Simulation summary

r2SCAN+rVV10 predicts that polar orthorhombic (Pca21) ZrO₂ ((111) film, -1% biaxial strain, homogeneous switching via Pbcm with O crossing the cation planes) has a saddle-point volume per cation site of 32.90 Å^3 and a calculated bandgap energy (at the transition state) of 4.52 eV.

r2SCAN meta-GGA gives a Zn atom (bonded to 3 O; to 4 O without the defect; 2.53 Å from the defect) at interstitial H (charge -1; as a hydroxyl; nearest metals Zn at 2.5 Å, Zn at 2.6 Å, In at 2.6 Å, In at 2.8 Å and Ga at 2.8 Å) in amorphous InGaZnO_x (In/Ga/Zn molar ratio 2/1/1) (remark: not checked against measurements; a learned potential made the glass; metals trap two of the electrons, and in HSE06 such forms are almost never as stable as charge +1; includes a lasting rearrangement of the glass; without the cell's charged background, about 0.2 eV higher per unit of positive charge; with the core hole its sign may differ) an initial-state ΔBE(Zn 1s) vs. the Zn mean in the defect-free film of 0.23 eV and a change in the atom's initial-state Zn 1s binding energy on introducing the defect of 0.35 eV.